First-principles data

Sn2HgGd (#123)
functional: DFT-r2SCAN
shear modulus: 21 GPa
Young's modulus E: 58 GPa

Y2FeAl8 (P4/mmm)
functional: DFT-r2SCAN
Fermi velocity (RMS average): 5.25 10⁵ m/s
plasma frequency for light polarized along a: 3.38 eV
plasma frequency ωp along b: 3.38 eV
ωp,c: 3.15 eV

chalcopyrite ZnSiP2, (110) slab
functional: DFT-r2SCAN
ionization potential: 5.78 eV

Cu2ZnSiTe2S2 (Fmm2)
functional: DFT-r2SCAN
computed VBM–CBM gap: 0.42 eV

RbPaO3 (Pm-3m), (100) surface, sites: 1
functional: the study of adsorption in the RPA (on RPBE's orbitals and r2SCAN's structures)
ΔE_ads of CO at the RPA level: -0.33 eV

PbAlO(BO3) (Pnma)
functional: DFT-r2SCAN
formation energy of a surface O vacancy: 5.74 eV

AgCuHgSnTe4 (I-4), (100) surface
functional: DFT-r2SCAN
remark: on (100), next to Te
r2SCAN energy of H2 fragments coadsorbed on neighboring sites: -0.01 eV

AlSiTe (#166), (0001) slab
functional: band alignment in G0W0 (on r2SCAN's bands)
ionisation potential of the most stable crystal face from one-shot GW: 5.34 eV
electron affinity χ at the G_0W_0 level: 3.55 eV

Ti3N2 (#167), (11-23) slab
functional: DFT-r2SCAN
remark: on (11−23), next to Ti
r2SCAN energy of H2 fragments coadsorbed on neighboring sites: -2.22 eV

FeMn4Ge3 (#162)
functional: DFT-r2SCAN
minimum site-exchange energy of two unlike atoms: 0.19 eV

Nb8InCo7Sr16O48 (#225)
functional: r2SCAN+U
volume per atom: 12.0 Å^3/atom

AgCO2N3 (#57)
functional: DFT-r2SCAN
volume per atom: 13.8 Å^3/atom

Y6GaS5 (C2/m), neutral Ga vacancy
functional: r2SCAN+rVV10
total magnetic moment change ΔM upon vacancy formation: 0.00 μB

BiIn2Te3 (Immm), (103) surface
functional: RPBE
E_surf: 0.08 J/m2

CdSmCsTe3 (#63)
functional: DFT-HSE06
remark: 4f levels left out
computed VBM–CBM gap: 2.16 eV

SbAsS3 (#62)
functional: DFT-HSE06
computed direct band gap: 2.02 eV